Simulation summary

Q: What does r²SCAN give for Cd2GaAl2 (space group P2/m)?
A: The average distance from the Cd site to its 13 nearest neighbors is 3.090 Å.